Calculated properties

HISS run on Si on Al's site near the interface of amorphous Al2O3 on amorphous SiO2, 1.7 Å into the amorphous Al2O3 from interface 2, at a site bonded to 4 O, Fermi level at the VBM of amorphous Al2O3, against Si and fcc Al (remark: one site in one model; includes a wider rearrangement of the stack; not converged with the cell's size; an unsure charge correction; a hybrid's energy for a metal is a doubtful reference; not checked against measurements) finished: formation energy for a defect charge of -1 = 7.74 eV